{"compound": "P63/mmc AuSn(10-11) on P63mc CdSe(10-10)", "method": "r²SCAN+rVV10", "remark": "this method failed a lab check: work of separation", "separation work [J/m2]": 0.805}
{"compound": "V6AlGe", "space_group": "#200", "method": "r²SCAN+rVV10", "remark": "the magnetic order is undecided", "net magnetization [μ_B/atom]": 0.29}
{"compound": "film of hexagonal MoS2 (0001) on trigonal GaAsO4 (0001)", "method": "r²SCAN+rVV10", "separation work [J/m2]": 0.302, "shortest interatomic distance across the interface [Å]": 2.77, "interface dipole [eV]": -0.460}
{"compound": "cubic PbTe (111)/rhombohedral Al2O3 (01-12) stack, lattice match 2", "method": "r²SCAN+rVV10 with HSE06 band edges", "hole barrier from the film into the substrate [eV]": 3.71, "electron barrier from the substrate into the film [eV]": -4.10}